[GGA-PBEsol] CdMg3Se4 in Pmm2: median of the optical transition energies = 5.540 eV
[GGA-PBEsol] monoclinic SrGeP2O8 in C2/m, monoclinic, -1.2% biaxial strain in the (001) plane: median of the optical transition energies = 11.64 eV, E(ε) − E(0) = 2.903 meV/atom, mean biaxial stress (tension positive) = -2.818 GPa
[GGA-PBEsol] orthorhombic InAl3As3P in Amm2, orthorhombic, +1.5% shear strain between [100] and [001]: median of the optical transition energies = 4.122 eV, E(ε) − E(0) = 0.775 meV/atom, σ_shear = 0.706 GPa
[GGA-PBEsol] monoclinic SbNbO4 in C2/c, monoclinic: median of the optical transition energies = 5.141 eV
[GGA-PBEsol] rhombohedral Tl3SeO3F3 in R3m, rhombohedral (remark: doubtful: two programs disagree under PBEsol): median of the optical transition energies = 5.494 eV
[HSE06+BSE] tetragonal K2CAs2 in I4/mmm, tetragonal: median of the optical transition energies = 3.486 eV
[LDA] trigonal CaSn2S3 in P-3m1, trigonal, at 4.5 GPa: median of the optical transition energies = 3.190 eV
[GGA-PBEsol] ilmenite ZnSnO3, +2.25% shear strain between [11-20] and [0001]: median of the optical transition energies = 7.977 eV, E(ε) − E(0) = 0.521 meV/atom, σ_shear = 0.663 GPa
[GGA-PBEsol] tetragonal Cs5AuO2Te in P4/mmm, tetragonal: median of the optical transition energies = 5.441 eV
[r2SCAN+D3(BJ)] orthorhombic Ag2HgSnS2Se2 in Amm2, orthorhombic (remark: doubtful): median of the optical transition energies = 3.286 eV
[GGA-PBEsol] tetragonal CuGa4AlTe8 in P-42m, tetragonal, -1.5% uniaxial strain along [001]: median of the optical transition energies = 3.086 eV, E(ε) − E(0) = 0.779 meV/atom, axial stress under uniaxial loading (tensile positive) = -0.544 GPa
[B1WC] monoclinic AgGaSO in C2, monoclinic (remark: doubtful: a label or description may not fit the structure that was computed): median of the optical transition energies = 7.089 eV
[GGA-PBEsol] K2SnSeTe in P21/m: median of the optical transition energies = 3.160 eV
[r²SCAN] tetragonal Na2O in I4_1/amd, tetragonal: median of the optical transition energies = 3.772 eV
[GGA-PBEsol] La4TiZrO10 in Amm2: median of the optical transition energies = 7.602 eV
[GGA-PBEsol] monoclinic BaSrLaBiO6 in Cm, monoclinic: median of the optical transition energies = 7.034 eV
[r²SCAN] monoclinic Ag4C4N4Te3S in Pm, monoclinic, +1.5% biaxial strain in the (001) plane: median of the optical transition energies = 5.616 eV
[GGA-PBEsol] tetragonal Cs2PdHgBr6 in I4/mmm, tetragonal: median of the optical transition energies = 1.879 eV
[r²SCAN] Ag2CdGeS4 in Pmn21: median of the optical transition energies = 5.727 eV
[LDA] tetragonal Ca2TeSe2 in I4/mmm, tetragonal, on the lattice of Ba2TeSe2: median of the optical transition energies = 3.336 eV
[GGA-PBEsol] monoclinic InGaAl4Sb4P2 in Cm, monoclinic: median of the optical transition energies = 3.520 eV
[r2SCAN+rVV10] monoclinic SeOCl2 in P2_1/m, monoclinic: median of the optical transition energies = 6.571 eV
[r²SCAN] β-MoSi2 in P6222, -1% uniaxial strain along [11-20]: median of the optical transition energies = 3.364 eV, E(ε) − E(0) = 1.746 meV/atom, axial stress under uniaxial loading (tensile positive) = -4.127 GPa
[r²SCAN] orthorhombic RbScGaF7 in Amm2, orthorhombic: median of the optical transition energies = 13.86 eV